Relaxed structures from a DFT study of interstitial O near the interface of SiO2 on the polar faces of Al0.25Ga0.75N

They can include metastable forms and reference structures, such as a clean host or a free molecule. Learned potentials proposed many of the starting structures, and made any amorphous part.

A periodic cell (Al20Ga59H6N75O74Si33, charge -1, net moment 1 μB), relaxed in r2SCAN:
267
Lattice="11.4786 0 0 -0.4415 11.4701 0 0.8757 -0.6175 24.9292" pbc="T T T"
N 2.202 8.709 0.083
N 8.511 7.177 0.485
N 4.686 11.111 0.457
N 5.421 7.921 0.644
N 9.413 4.138 0.684
N 6.246 4.881 0.743
N 3.308 5.707 0.701
N 0.149 6.439 0.67
Ga 3.994 9.314 0.678
N 1.92 0.349 0.842
N 7.822 10.311 0.834
N 7.249 1.887 0.873
N 1.055 3.375 0.859
N 10.869 9.563 0.923
N 10.399 1.113 0.955
N 4.141 2.655 0.967
Ga 8.043 5.396 1.247
Ga 1.927 7.036 1.18
Ga 6.805 0.059 1.344
Ga 3.771 0.779 1.336
Ga 11.173 4.693 1.326
Ga 10.327 7.731 1.252
Ga 7.212 8.512 1.308
Ga 9.038 2.375 1.419
Ga 2.809 3.962 1.428
Al 5.024 6.178 1.37
Al 1.267 9.987 1.439
Al 0.639 1.614 1.455
Ga 5.917 3.149 1.5
Al 9.543 10.826 1.463
O 2.988 9.634 2.176
N 8.047 5.444 3.244
N 1.997 7.058 3.21
N 10.285 7.724 3.234
N 6.779 0.102 3.3
N 3.732 0.862 3.321
N 0.641 1.662 3.327
N 11.19 4.715 3.28
N 5.037 6.218 3.282
N 7.202 8.472 3.263
N 9.408 10.807 3.336
N 8.995 2.416 3.363
N 5.92 3.199 3.416
N 2.825 4.023 3.365
N 0.959 10.038 3.375
Al 2.422 8.861 3.812
Ga 1.938 0.337 3.928
Ga 10.34 1.126 3.937
Ga 1.043 3.453 3.941
Ga 9.419 4.221 3.925
Al 6.335 4.961 3.923
Al 3.269 5.792 3.897
Ga 0.207 6.515 3.865
Ga 8.55 7.209 3.901
N 4.281 9.229 3.916
Ga 10.723 9.515 3.933
Ga 7.646 10.279 3.935
Ga 7.232 1.88 3.973
Ga 4.123 2.666 3.956
Al 5.545 7.915 3.973
Ga 4.605 11.097 4.022
N 6.34 4.968 5.827
N 3.243 5.781 5.815
N 1.945 0.37 5.877
N 10.329 1.124 5.882
N 7.211 1.849 5.918
N 4.122 2.675 5.904
N 1.004 3.461 5.883
N 9.457 4.227 5.881
N 0.2 6.461 5.856
N 8.542 7.245 5.865
N 5.483 7.984 5.881
N 2.372 8.75 5.862
N 10.74 9.521 5.881
N 7.617 10.318 5.904
N 4.619 11.08 5.991
Al 1.933 7.01 6.431
Al 4.146 9.264 6.392
Al 6.783 0.11 6.533
Ga 3.698 0.875 6.525
Ga 0.622 1.644 6.491
Ga 8.997 2.414 6.465
Ga 5.91 3.189 6.499
Ga 2.787 3.985 6.457
Al 11.197 4.715 6.457
Ga 8.091 5.468 6.527
Ga 5.022 6.227 6.539
Ga 10.317 7.742 6.481
Ga 7.217 8.512 6.548
Ga 1.05 10.039 6.458
Ga 9.424 10.799 6.48
N 1.938 6.963 8.348
N 6.785 0.124 8.426
N 0.652 1.598 8.441
N 8.988 2.4 8.392
N 2.818 3.932 8.402
N 11.193 4.68 8.35
N 10.287 7.774 8.435
N 4.196 9.241 8.36
N 1.068 10.113 8.446
N 9.443 10.787 8.422
N 3.675 0.908 8.481
N 5.877 3.236 8.463
N 8.045 5.452 8.489
N 5.071 6.244 8.532
N 7.159 8.492 8.509
Ga 2.396 8.778 8.894
Ga 10.317 1.121 8.995
Ga 7.222 1.925 9.047
Al 4.125 2.694 8.96
Ga 9.429 4.178 9.033
Ga 3.282 5.692 9.047
Ga 0.13 6.471 8.958
Ga 7.671 10.295 9.038
Ga 4.57 11.046 9.021
Al 1.957 0.383 9.061
Ga 1.042 3.407 9.05
Ga 8.532 7.244 9.133
Ga 10.788 9.547 9.082
Al 6.332 4.957 9.155
Al 5.43 8.02 9.151
N 4.093 2.747 10.8
N 2.374 8.701 10.841
N 10.309 1.133 10.904
N 9.445 4.114 10.95
N 0.164 6.498 10.888
N 1.991 0.401 11.018
N 7.267 1.928 10.999
N 1.003 3.322 11.002
N 3.213 5.732 11.039
N 7.703 10.3 10.955
N 4.542 11.032 11.026
N 6.326 4.941 11.119
N 8.549 7.247 11.077
N 10.834 9.584 11.093
Al 1.889 6.971 11.169
N 5.353 8.086 11.159
Ga 6.797 0.125 11.537
Ga 3.807 1.007 11.493
Ga 11.21 4.685 11.537
Ga 9.446 10.841 11.544
Al 0.558 1.553 11.584
Al 9.029 2.381 11.581
Ga 5.829 3.092 11.595
Ga 1.187 10.054 11.562
Ga 2.756 3.907 11.673
Ga 8.17 5.413 11.68
Ga 7.226 8.545 11.702
Al 3.952 9.343 11.652
Ga 4.982 6.226 11.812
Ga 10.345 7.749 11.763
O 5.091 1.974 13.037
O 2.684 9.734 13.099
O 11.718 0.977 13.207
H 2.8 3.801 13.192
O 6.949 -0.06 13.31
O 9.307 2.14 13.277
O 11.385 5.135 13.285
H 10.555 7.862 13.277
O 8.686 5.242 13.402
O 7.535 8.914 13.475
O 4.982 6.045 13.646
O 9.094 11.042 13.77
Si 10.297 1.088 13.981
Si 7.51 10.411 14.052
Si 10.078 5.235 14.206
Si 5.209 2.266 14.643
O 3.265 7.696 14.659
Si 2.997 9.28 14.671
O 6.379 3.413 14.783
O 4.385 10.05 14.906
Si 4.135 6.356 14.98
O 3.725 2.7 15.124
O 10.08 6.555 15.187
O 10.153 4.009 15.254
O 2.997 5.222 15.265
O 10.622 1.461 15.521
O 5.615 1.019 15.574
O 6.918 10.468 15.571
O 1.152 3.236 15.699
Si 2.694 3.73 15.819
O 1.844 9.567 15.769
Si 5.373 10.914 15.85
O 7.736 5.58 15.903
Si 11.066 2.955 16.033
Si 7.116 4.064 16.081
Si 8.926 6.663 16.294
O 5.037 6.575 16.353
O 8.59 8.255 16.523
O 10.859 9.664 16.584
O 8.133 3.001 16.756
Si 0.908 9.395 17.097
O 5.919 4.256 17.162
Si 9.433 9.395 17.33
O 4.879 10.556 17.336
O 3.014 3.725 17.383
O 10.624 3.062 17.601
O 8.58 10.748 17.623
Si 5.57 5.75 17.682
O 9.447 6.175 17.75
O 0.994 7.917 17.808
Si 9.066 2.962 18.095
O 1.366 10.538 18.172
O 6.898 6.269 18.51
Si 3.101 4.583 18.728
O 4.362 5.609 18.736
O 9.866 8.913 18.819
Si 5.352 -0.454 18.885
O 8.886 1.581 18.894
O 1.779 5.512 18.854
Si 8.414 5.778 18.937
Si 8.449 0.036 18.962
O 4.447 0.886 19.07
O 8.569 4.164 19.08
O 6.872 -0.036 19.152
Si 1.335 7.04 19.161
Si 1.645 -0.385 19.706
O 4.443 9.714 19.748
O 3.327 3.424 19.818
O 2.597 7.789 19.824
O 2.078 1.154 19.946
Si 3.558 1.841 20.06
O 11.147 10.893 20.139
O 11.555 6.868 20.187
Si 9.937 9.833 20.165
O 8.894 6.507 20.289
O 8.616 10.744 20.259
Si 3.233 9.051 20.607
O 2.102 10.202 20.703
Si 10.204 7.115 21.039
O 10.074 8.711 21.298
O 4.354 1.875 21.457
O 5.801 -0.275 22.009
O 3.547 8.527 22.106
O 10.127 6.437 22.539
Si 5.255 1.131 22.557
O 1.313 7.331 23.032
O 6.089 8.646 23.212
O 6.502 1.854 23.319
O 5.289 4.002 23.294
O 11.474 4.247 23.27
O 2.742 4.79 23.317
O 7.472 6.237 23.346
O 10.223 1.87 23.393
O 8.772 4.029 23.372
O 4.824 6.482 23.41
Si 2.503 8.362 23.367
Ga 6.128 10.435 23.444
O 8.322 -0.578 23.474
O 8.753 8.324 23.537
O 1.962 9.908 23.47
O 1.58 0.921 23.552
Ga 1.137 5.605 23.633
O 4.141 0.637 23.688
Ga 7.013 3.639 23.731
Si 9.008 6.745 23.674
O 10.43 10.306 23.65
Si 10.213 3.42 23.795
Si 4.217 5.037 23.828
Si 6.215 7.191 23.781
Ga 11.323 0.568 23.91
Si 2.734 -0.085 24.014
Si 8.941 9.84 23.998
H 8.098 1.247 24.776
H 1.956 2.731 24.762
H 11.734 9.052 24.832
H 5.076 2.064 24.88

A periodic cell (Al20Ga59H6N75O74Si33), relaxed in r2SCAN:
267
Lattice="11.4786 0 0 -0.4415 11.4701 0 0.8757 -0.6175 24.9292" pbc="T T T"
N 2.211 8.823 0.228
N 8.502 7.176 0.468
N 4.666 11.143 0.488
N 5.46 7.892 0.624
Ga 4.079 9.323 0.614
N 9.409 4.15 0.686
N 6.24 4.889 0.743
N 3.295 5.733 0.716
N 0.162 6.451 0.692
N 1.901 0.379 0.839
N 7.791 10.322 0.822
N 10.383 1.123 0.939
N 7.239 1.898 0.869
N 1.045 3.389 0.856
N 10.774 9.56 0.864
N 4.133 2.69 0.951
Ga 8.034 5.401 1.246
Ga 1.929 7.051 1.25
Ga 10.301 7.71 1.241
Ga 3.758 0.832 1.307
Ga 11.165 4.701 1.335
Ga 7.217 8.509 1.298
Al 1.089 10.036 1.306
Ga 6.8 0.079 1.356
Ga 9.028 2.388 1.415
Ga 2.794 3.982 1.431
Al 5.021 6.183 1.375
Al 9.495 10.847 1.447
Al 0.614 1.639 1.452
Ga 5.913 3.162 1.5
O 3.468 9.149 2.378
N 8.04 5.446 3.242
N 10.283 7.716 3.22
N 1.063 9.988 3.234
N 6.794 0.101 3.304
N 3.737 0.844 3.287
N 0.643 1.639 3.319
N 11.177 4.688 3.284
N 5.017 6.222 3.284
N 1.961 7.001 3.262
N 7.186 8.476 3.255
N 9.436 10.795 3.318
N 8.991 2.407 3.357
N 5.916 3.2 3.413
N 2.819 4.001 3.365
N 4.215 9.252 3.65
Ga 1.954 0.318 3.895
Ga 10.338 1.12 3.936
Ga 1.038 3.434 3.948
Ga 9.404 4.212 3.929
Al 6.327 4.966 3.925
Al 3.263 5.758 3.918
Ga 0.171 6.475 3.886
Ga 8.537 7.213 3.901
Al 2.36 8.756 3.897
Ga 10.769 9.503 3.885
Ga 7.664 10.271 3.933
Ga 7.233 1.883 3.977
Ga 4.124 2.656 3.951
Al 5.512 7.93 3.953
Ga 4.618 11.11 4.014
N 1.946 0.34 5.841
N 6.332 4.97 5.824
N 3.239 5.762 5.824
N 5.448 8.013 5.844
N 10.766 9.513 5.833
N 10.327 1.113 5.873
N 7.202 1.839 5.914
N 4.119 2.651 5.893
N 1 3.444 5.883
N 9.448 4.215 5.879
N 0.186 6.446 5.864
N 8.532 7.244 5.859
N 2.374 8.731 5.856
N 7.624 10.31 5.892
N 4.615 11.035 5.958
Al 1.923 6.981 6.445
Al 6.783 0.095 6.526
Ga 3.697 0.852 6.515
Ga 0.624 1.623 6.485
Ga 8.992 2.4 6.468
Ga 5.905 3.185 6.501
Ga 2.785 3.963 6.465
Al 11.188 4.695 6.465
Ga 8.087 5.462 6.529
Ga 5.018 6.236 6.534
Ga 10.31 7.74 6.476
Ga 7.199 8.507 6.538
Al 4.135 9.252 6.456
Ga 1.05 10.03 6.478
Ga 9.434 10.784 6.467
N 1.934 6.954 8.348
N 6.777 0.111 8.415
N 0.656 1.579 8.43
N 8.986 2.386 8.389
N 2.817 3.918 8.402
N 11.19 4.667 8.351
N 10.285 7.771 8.426
N 4.184 9.231 8.38
N 1.069 10.1 8.446
N 9.446 10.77 8.405
N 3.675 0.891 8.464
N 5.872 3.227 8.457
N 8.042 5.444 8.484
N 5.067 6.242 8.524
N 7.148 8.483 8.496
Ga 2.385 8.76 8.926
Ga 10.318 1.105 8.993
Ga 7.218 1.914 9.046
Al 4.123 2.68 8.961
Ga 9.425 4.166 9.035
Ga 0.123 6.461 8.961
Ga 7.672 10.284 9.033
Ga 4.568 11.042 9.04
Al 1.96 0.372 9.071
Ga 1.038 3.392 9.052
Ga 3.279 5.682 9.052
Ga 8.526 7.238 9.129
Ga 10.784 9.538 9.096
Al 6.329 4.949 9.153
Al 5.429 8.009 9.166
N 4.092 2.733 10.796
N 10.308 1.121 10.899
N 9.44 4.103 10.947
N 0.159 6.488 10.886
N 2.368 8.687 10.863
N 7.704 10.292 10.948
N 1.996 0.392 11.021
N 7.263 1.919 10.995
N 0.999 3.31 10.999
N 3.208 5.721 11.037
N 4.54 11.025 11.031
N 6.322 4.933 11.114
N 8.546 7.242 11.069
N 10.835 9.578 11.097
Al 1.882 6.955 11.197
N 5.35 8.079 11.16
Ga 6.799 0.115 11.539
Ga 3.811 1.003 11.522
Ga 11.205 4.673 11.538
Al 0.557 1.541 11.584
Al 9.028 2.37 11.578
Ga 5.826 3.084 11.594
Ga 1.187 10.051 11.591
Ga 9.444 10.833 11.559
Ga 2.753 3.893 11.672
Ga 8.167 5.406 11.679
Ga 7.225 8.539 11.705
Al 3.95 9.337 11.663
Ga 4.979 6.216 11.814
Ga 10.34 7.74 11.765
O 5.077 1.965 13.038
O 2.672 9.756 13.105
O 11.716 0.956 13.203
H 2.797 3.783 13.19
O 6.949 -0.064 13.311
O 9.311 2.13 13.271
O 11.39 5.134 13.28
H 10.55 7.855 13.278
O 8.691 5.245 13.395
O 7.529 8.909 13.476
O 4.984 6.04 13.642
O 9.091 11.034 13.764
Si 10.298 1.079 13.982
Si 7.505 10.405 14.057
Si 10.082 5.234 14.204
Si 5.204 2.267 14.647
O 3.26 7.7 14.625
Si 2.995 9.285 14.675
O 6.378 3.412 14.772
O 4.388 10.047 14.905
Si 4.129 6.362 14.97
O 3.724 2.709 15.131
O 10.15 4.002 15.243
O 10.088 6.553 15.183
O 2.989 5.23 15.252
O 10.623 1.457 15.518
O 5.61 1.018 15.575
O 6.915 10.468 15.576
O 1.149 3.236 15.694
Si 2.687 3.741 15.817
O 1.859 9.568 15.789
O 7.739 5.59 15.895
Si 5.368 10.914 15.855
Si 11.064 2.954 16.029
Si 7.113 4.074 16.069
O 5.029 6.593 16.341
Si 8.932 6.67 16.288
O 8.607 8.265 16.516
O 10.879 9.673 16.604
O 8.126 3.011 16.75
O 5.911 4.274 17.145
Si 0.926 9.407 17.12
Si 9.443 9.401 17.332
O 4.868 10.559 17.342
O 2.998 3.753 17.382
O 10.618 3.065 17.595
O 8.587 10.753 17.623
Si 5.57 5.768 17.667
O 9.449 6.184 17.747
O 1.024 7.936 17.844
Si 9.059 2.971 18.088
O 1.387 10.549 18.196
O 6.898 6.283 18.498
Si 3.106 4.607 18.727
O 4.365 5.634 18.727
O 9.867 8.919 18.826
Si 5.348 -0.449 18.89
O 8.873 1.592 18.888
O 1.789 5.534 18.889
Si 8.411 5.786 18.927
Si 8.448 0.045 18.956
O 4.45 0.895 19.084
O 8.564 4.173 19.075
O 6.872 -0.042 19.154
Si 1.348 7.06 19.196
Si 1.649 -0.366 19.724
O 3.343 3.443 19.812
O 4.437 9.729 19.772
O 2.591 7.805 19.905
O 2.074 1.178 19.952
Si 3.555 1.861 20.054
O 11.559 6.888 20.21
Si 9.934 9.846 20.166
O 11.152 10.897 20.155
O 8.889 6.512 20.287
O 8.619 10.763 20.259
Si 3.232 9.086 20.65
O 2.108 10.243 20.747
Si 10.193 7.131 21.031
O 10.054 8.725 21.305
O 4.335 1.904 21.466
O 5.782 -0.253 22.011
O 3.559 8.596 22.17
O 10.134 6.462 22.54
Si 5.24 1.159 22.551
O 1.379 7.34 23.128
O 6.485 1.873 23.326
O 5.299 4.044 23.303
O 11.474 4.263 23.281
O 2.74 4.766 23.329
O 7.455 6.248 23.284
O 6.007 8.678 23.336
O 10.2 1.891 23.391
O 8.773 4.067 23.382
O 4.783 6.517 23.44
Si 2.532 8.403 23.432
Ga 6.11 10.482 23.449
O 8.302 -0.563 23.465
O 1.556 0.942 23.536
O 8.709 8.327 23.537
O 1.927 9.922 23.534
O 10.4 10.317 23.636
O 4.131 0.652 23.693
Ga 7.016 3.657 23.728
Ga 1.153 5.598 23.657
Si 8.993 6.745 23.653
Si 10.209 3.44 23.797
Si 4.207 5.05 23.841
Si 6.212 7.18 23.779
Ga 11.297 0.581 23.889
Si 2.714 -0.046 24.005
Si 8.913 9.845 23.983
H 8.089 1.257 24.772
H 1.945 2.752 24.759
H 11.594 9.042 24.772
H 5.08 2.114 24.865

A periodic cell (Al20Ga59H6N75O74Si33, charge +2), relaxed in r2SCAN:
267
Lattice="11.4786 0 0 -0.4415 11.4701 0 0.8757 -0.6175 24.9292" pbc="T T T"
N 2.253 8.939 0.162
Ga 4.117 9.388 0.438
N 8.463 7.201 0.457
N 4.646 11.193 0.529
N 9.37 4.16 0.644
N 0.076 6.445 0.586
N 6.192 4.915 0.733
N 3.237 5.777 0.672
N 5.402 7.898 0.661
N 1.881 0.42 0.803
N 1.03 3.412 0.84
Ga 1.825 7.145 0.829
N 10.774 9.562 0.841
N 7.777 10.327 0.815
N 10.366 1.134 0.917
N 7.213 1.917 0.857
N 4.101 2.738 0.949
Ga 8 5.411 1.219
Ga 10.264 7.717 1.206
Al 1.071 10.088 1.237
Ga 3.728 0.885 1.292
Ga 11.125 4.694 1.279
Ga 7.189 8.523 1.3
Ga 6.805 0.1 1.357
Al 0.59 1.661 1.427
Ga 9.008 2.395 1.389
Ga 2.759 4.029 1.431
Al 4.96 6.19 1.389
Al 9.493 10.855 1.423
Ga 5.892 3.183 1.493
N 2.154 7.55 2.729
N 11.102 4.58 3.234
N 8.034 5.449 3.222
N 10.286 7.699 3.19
N 7.165 8.488 3.25
N 1.183 10.003 3.163
N 6.824 0.088 3.296
N 3.757 0.839 3.273
N 0.646 1.631 3.296
N 8.973 2.365 3.332
N 4.989 6.241 3.313
N 9.487 10.766 3.296
N 5.918 3.209 3.408
N 2.816 3.993 3.376
N 1.852 6.611 3.535
O 4.271 9.3 3.495
Ga 1.97 0.368 3.896
Ga 10.343 1.105 3.928
Ga 9.348 4.154 3.925
Al 6.345 4.974 3.936
Ga -0.064 6.313 3.92
Ga 8.51 7.218 3.898
Al 5.485 7.982 3.946
Al 2.567 9 3.926
Ga 10.831 9.477 3.862
Ga 7.706 10.267 3.934
Ga 7.232 1.879 3.982
Ga 4.147 2.638 3.965
Ga 1.024 3.416 3.954
Ga 4.672 11.144 4.002
Al 3.404 5.604 4.117
N 1.974 0.328 5.826
N 6.361 4.962 5.826
N 0.203 6.422 5.845
N 8.559 7.236 5.845
N 5.465 8.003 5.83
N 2.463 8.729 5.783
N 10.823 9.496 5.8
N 10.35 1.1 5.857
N 7.218 1.83 5.909
N 4.142 2.633 5.894
N 1.022 3.429 5.88
N 9.467 4.198 5.866
N 3.311 5.706 5.941
N 7.66 10.301 5.88
N 4.641 11.016 5.924
Al 1.969 6.962 6.42
Al 6.816 0.085 6.53
Ga 3.727 0.836 6.528
Ga 0.639 1.606 6.5
Ga 9.011 2.381 6.48
Ga 5.93 3.178 6.521
Ga 2.802 3.911 6.531
Al 11.204 4.66 6.489
Ga 8.117 5.45 6.542
Ga 10.331 7.742 6.486
Ga 7.227 8.5 6.541
Al 4.201 9.246 6.497
Ga 1.089 10.022 6.483
Ga 9.474 10.77 6.465
Ga 5.084 6.23 6.598
N 1.958 6.957 8.311
N 6.802 0.098 8.409
N 0.684 1.563 8.431
N 9.013 2.373 8.389
N 2.836 3.898 8.44
N 11.217 4.656 8.357
N 10.317 7.763 8.418
N 4.215 9.223 8.39
N 1.109 10.084 8.429
N 9.482 10.755 8.392
N 3.706 0.879 8.46
N 5.897 3.219 8.463
N 8.07 5.434 8.484
N 7.176 8.474 8.487
N 5.102 6.237 8.555
Ga 10.344 1.088 9.007
Al 4.152 2.666 8.99
Ga 0.159 6.456 8.971
Ga 2.414 8.741 8.951
Ga 7.707 10.274 9.04
Al 1.993 0.359 9.089
Ga 7.245 1.902 9.06
Ga 1.056 3.374 9.085
Ga 9.45 4.154 9.052
Ga 3.297 5.681 9.066
Ga 8.556 7.229 9.137
Ga 10.819 9.53 9.112
Ga 4.598 11.037 9.067
Al 6.36 4.938 9.181
Al 5.463 8.005 9.197
N 4.122 2.723 10.813
N 10.336 1.108 10.902
N 0.19 6.48 10.886
N 2.396 8.671 10.874
N 7.738 10.282 10.946
N 2.03 0.384 11.025
N 7.291 1.909 10.999
N 1.021 3.298 11.018
N 9.466 4.094 10.954
N 3.231 5.716 11.041
N 4.567 11.018 11.039
N 6.352 4.922 11.126
N 8.576 7.234 11.067
N 10.869 9.573 11.099
Al 1.905 6.945 11.25
N 5.38 8.075 11.168
Ga 6.832 0.104 11.546
Ga 3.846 1 11.564
Al 0.584 1.525 11.6
Al 9.057 2.359 11.588
Ga 5.856 3.074 11.617
Ga 11.228 4.665 11.559
Ga 1.221 10.046 11.625
Ga 9.474 10.823 11.592
Ga 2.781 3.885 11.685
Ga 8.195 5.4 11.693
Ga 7.257 8.53 11.713
Al 3.978 9.331 11.678
Ga 5.007 6.209 11.827
Ga 10.369 7.734 11.774
O 5.098 1.947 13.044
O 2.672 9.768 13.1
O 11.743 0.922 13.207
H 2.825 3.783 13.201
O 6.974 -0.084 13.311
O 9.347 2.118 13.275
O 11.421 5.157 13.287
H 10.581 7.859 13.285
O 8.725 5.252 13.4
O 7.569 8.893 13.476
O 5.005 6.041 13.646
O 9.117 11.02 13.754
Si 10.328 1.067 13.994
Si 7.53 10.387 14.061
Si 10.113 5.242 14.218
O 3.271 7.706 14.599
Si 5.224 2.271 14.655
Si 3.001 9.29 14.674
O 6.397 3.416 14.766
O 4.394 10.057 14.883
Si 4.141 6.369 14.969
O 3.744 2.713 15.129
O 10.174 3.996 15.236
O 3.001 5.235 15.242
O 10.112 6.558 15.197
O 10.649 1.45 15.526
O 5.642 1.02 15.571
O 6.929 10.451 15.571
O 1.169 3.233 15.687
Si 2.703 3.745 15.811
O 1.86 9.57 15.78
Si 5.385 10.913 15.835
O 7.756 5.595 15.896
Si 11.086 2.953 16.032
Si 7.127 4.081 16.069
O 5.035 6.609 16.34
Si 8.944 6.676 16.293
O 8.606 8.269 16.512
O 10.866 9.685 16.589
O 8.139 3.02 16.753
O 5.918 4.286 17.136
Si 0.912 9.423 17.102
Si 9.436 9.41 17.325
O 4.874 10.566 17.319
O 3.011 3.766 17.376
O 10.636 3.075 17.595
O 8.578 10.759 17.623
Si 5.577 5.779 17.663
O 9.458 6.202 17.758
O 1.008 7.958 17.838
Si 9.078 2.981 18.087
O 1.365 10.572 18.175
O 6.904 6.287 18.505
Si 3.106 4.631 18.712
O 4.368 5.651 18.723
O 9.868 8.93 18.823
Si 5.349 -0.407 18.85
Si 8.444 0.065 18.946
O 8.9 1.602 18.892
O 1.786 5.556 18.875
Si 8.416 5.789 18.928
O 4.434 0.926 19.048
O 6.863 0.014 19.14
O 8.58 4.179 19.081
Si 1.346 7.079 19.177
Si 1.626 -0.338 19.696
O 4.444 9.771 19.741
O 3.325 3.474 19.811
O 2.055 1.203 19.929
O 2.596 7.825 19.885
Si 3.534 1.888 20.012
O 11.578 6.912 20.231
Si 9.92 9.866 20.153
O 11.137 10.919 20.157
O 8.893 6.51 20.302
O 8.595 10.769 20.257
Si 3.229 9.128 20.583
O 2.097 10.269 20.715
Si 10.193 7.159 21.012
O 10.038 8.747 21.305
O 4.314 1.918 21.434
O 5.747 -0.245 21.998
O 3.573 8.659 22.122
Si 5.212 1.183 22.516
O 10.151 6.507 22.558
O 11.429 4.22 23.197
O 1.405 7.38 23.15
O 6.466 1.866 23.314
O 5.256 4.024 23.281
O 2.691 4.825 23.297
O 7.434 6.27 23.279
Si 2.527 8.496 23.345
O 10.125 1.873 23.384
O 8.726 4.082 23.36
O 4.773 6.519 23.403
Ga 6.112 10.554 23.426
O 8.296 -0.541 23.466
O 1.521 1.003 23.523
Ga 1.048 5.604 23.518
O 8.633 8.349 23.514
O 5.897 8.719 23.511
O 1.881 9.985 23.489
Si 8.977 6.775 23.637
O 10.391 10.313 23.645
O 4.112 0.691 23.678
Ga 6.981 3.649 23.705
Si 10.156 3.43 23.752
Si 4.174 5.05 23.782
Si 6.191 7.167 23.793
Ga 11.268 0.593 23.855
Si 2.685 0.014 23.967
Si 8.899 9.854 23.976
H 1.947 2.765 24.743
H 11.583 9.046 24.748
H 8.063 1.275 24.761
H 5.041 2.156 24.861
